Simulation summary

Task: estimate the DFT (r2SCAN) result for hexagonal Al3 Si1 Zr2 (P63/mmc, hexagonal).
Answer: average volume per atom 16.9 Å^3/atom

Task: estimate the r2SCAN+rVV10 result for orthorhombic B2 Mo1 O6 (Pbcm, orthorhombic).
Answer: surface energy of the most stable facet and termination 0.27 J/m2

Q: What does an optimally tuned hybrid with spin-orbit coupling give for LaSbS3 (P21/c)?
A: The calculated bandgap is 2.52 eV.

Q: What does r2SCAN+rVV10 give for LiMg6GaTe8 (F-43m)?
A: The magnetization M is 0.00 μB per atom.

Task: estimate the DFT (r2SCAN) result for the (1 0 1) face of tetragonal C1 Pa1 Si2 V2 (P4/mmm, tetragonal).
Answer: WF 4.32 eV

Q: What does DFT (r2SCAN) give for the (0001) face of hexagonal Ag1 Pb1 Sc6 (P-6m2, hexagonal)?
A: The surface energy γ is 1.14 J/m2.

Task: estimate the DFT (r2SCAN) result for trigonal Bi18 In5 O1 Zr30 (P-31m, trigonal).
Answer: formation enthalpy -0.51 eV atom⁻¹

Task: estimate the DFT (r2SCAN) result for tetragonal As4 B1 Ga3 (I-42m, tetragonal).
Answer: theoretical density 5.36 g/cc, energy relative to competing phases 81 meV per atom and atomization energy per atom 3.56 eV atom⁻¹

Task: estimate the r2SCAN+U result for monoclinic Mg1 Ni1 O6 Y2 (P21/m, monoclinic).
Answer: magnetization M 0.00 μB per atom

Task: estimate the DFT (r2SCAN) result for Ba2Pd6Si (Immm).
Answer: formation enthalpy -0.60 eV atom⁻¹

Task: estimate the DFT (r2SCAN) result for cubic Cu3 Hf1 Li1 S4 (P-43m, cubic).
Answer: formation enthalpy -0.94 eV atom⁻¹

Task: estimate the DFT (r2SCAN) result for PdGe2 (Pnnm).
Answer: B_0 113 GPa

Task: estimate the DFT (r2SCAN) result for cubic Rh1 Ru7 Si8 (Pm-3m, cubic).
Answer: B_0 274 GPa

Q: What does HSE06 with spin-orbit coupling where it matters, at 300 K give for triclinic O1 Se3 Te1 (P1, triclinic)?
A: The electron density-of-states effective mass (HSE06) is 1.91 m_e.

Q: What does DFT (PBEsol) give for tetragonal Ac3 B6 C3 Ni4 Rh2 (I4/mmm, tetragonal)?
A: The B_0 is 177 GPa.

Task: estimate the DFT (r2SCAN) result for the (10-14) face of rhombohedral Al14 As27 Ga13 Ge2 (R3, rhombohedral) (remark: may be polar).
Answer: surface energy γ 1.04 J/m2